[vdW-DF-cx] rhombohedral Ru4NbTaTi2 (R-3m, No. 166): density of states within about 0.4 eV of the Fermi level = 1.163 states/eV per atom
[PBEsol] C54 TiSi2 (Fddd), Sn substituting for Si, under -3% of biaxial strain in the (010) plane, 25% Sn: density of states within about 0.4 eV of the Fermi level = 0.393 states/eV per atom
[optB88-vdW] orthorhombic Al3Cu2Ir (Cmmm, No. 65), (010) surface plane, 12.5-Å-thick slab: work function = 4.8 eV
[PBE] monoclinic TiZrSi4 (P21/m, No. 11): density of states within about 0.4 eV of the Fermi level = 0.278 states/eV per atom
[PBE] orthorhombic Co3NbTa2Ge2Si (Amm2, No. 38) (remark: doubtful: the average over energy may be far from the value at the Fermi level itself, and can even change the other way): density of states within about 0.4 eV of the Fermi level = 0.766 states/eV per atom
[PBE] monoclinic NbTaO5 (Pm, No. 6), neutral lithium interstitial, 28-atom supercell: largest shift of a host atom = 0.123 Å
[PET-OMat-S+D3(BJ) (machine-learned potential)] monoclinic Al3In3Sb5P (Cm, No. 8): formation energy = -0.1 eV per atom
[PBE] orthorhombic MoWGe2Si2 (Amm2, No. 38), (010) surface plane, 7.0-Å-thick slab: work function = 4.3 eV
[PBEsol] tetragonal Ga2AgHf (P4/mmm, No. 123), platinum-on-silver substitution, 12.5% Pt-doped: density of states within about 0.4 eV of the Fermi level = 0.371 states/eV per atom
[PBE] cubic ReO3 (Pm-3m), W substituting for Re, 1 in 8 (remark: doubtful): substitution energy = -2.4 eV
[PBEsol] rhombohedral Zn3CdMg2O6 (R3, No. 146) (remark: doubtful): hole mass (harmonic mean over directions) = 0.623 m_e
[r²SCAN] orthorhombic IrRuO4 (Cmmm, No. 65), (010) surface plane, 9.5-Å-thick slab: density of states within about 0.2 eV of the Fermi level = 0.541 states/eV per atom
[LDA] hexagonal WZrC2 (P-6m2, No. 187), (11-20) surface plane, 7.7-Å-thick slab (remark: doubtful: it includes the strain energy of another functional's geometry): surface energy = 3.9 J/m²
[PBEsol+D3(BJ)] cubic Ge3N4 (I-43d, No. 220), neutral hydrogen interstitial, 28-atom supercell, Ge-rich conditions (remark: doubtful: it includes the strain energy of another functional's geometry): formation energy = 0.8 eV
[PBE] tetragonal CuNaSe (P4/nmm, No. 129), (100) surface plane, 10.1-Å-thick slab (remark: doubtful: it includes the strain energy of another functional's geometry): surface energy = 0.4 J/m²
[r²SCAN] orthorhombic Ga2In3P3As2 (Imm2, No. 44), (010) surface plane, 6.1-Å-thick slab (remark: doubtful: it includes the strain energy of another functional's geometry): surface energy = 0.7 J/m²
[PBE] orthorhombic Si4SnGe3 (Fmm2, No. 42): shear modulus (Hill average) = 48.94 GPa, Young's modulus (Hill average) = 118.6 GPa, energy of mixing from SiGe and SiSn in the Pmma structure = 8.050 meV/atom
[PBEsol] orthorhombic VGeO4 (Cmmm, No. 65): density of states within about 0.2 eV of the Fermi level = 0.482 states/eV per atom, spin polarisation near the Fermi level = 91.82 %, largest spin moment on one atom = 0.761 μB
[PBE] tetragonal Ir3Y5 (P4/ncc, No. 130), zirconium-on-yttrium substitution (10-fold site), on 1 of 20 sublattice sites: substitution energy = -0.1 eV
[BKS (force field)] stishovite (SiO2), (100) surface plane, 10.6-Å-thick slab: surface energy = 3.0 J/m²; vs experimental value: SiO2 (phase not stated): mean surface energy 0.287 J/m²
[PBEsol] Mo4Te3SSe4, sheet: electron effective mass = 1.89 electron masses
[PBE+D3(BJ)] trigonal VSe2 (P-3m1, No. 164), 2D sheet, 2L: magnetic moment = 0.1 μB per atom
[SevenNet-l3i5 (machine-learned potential)] tetragonal In4Ba (I4/mmm, No. 139), neutral barium-site vacancy, 25-atom supercell, Ba-rich conditions (remark: doubtful): formation energy = 2.2 eV
[LDA] rhombohedral Zn2SeTe (R3m, No. 160), (11-20) surface plane, 4.1-Å-thick slab: ionization energy = 5.8 eV